{"formula": "Si3≡C• dangling bond near the SiO2/4H-SiC polar-face interfaces, model 3", "case": "0.8 Å into the 4H-SiC from interface 2, the C face, (000-1), of 4H-SiC against SiO2, total charge 0, reaction: C-H → bare C + H in a nearby bond", "xc": "HISS + transition-state theory with a kT/h prefactor", "remark": "one path at one site in one model; the bonds that change differ from those named; the same calculation in HSE06 missed its lab check", "log10 of the zero-point-corrected forward rate per second (at 125 °C)": -35.2, "log10 of the zero-point-corrected forward rate per second (at 400 °C)": -15.3, "log10 of the zero-point-corrected reverse rate per second (at 125 °C)": 8.6, "log10 of the zero-point-corrected reverse rate per second (at 400 °C)": 10.6}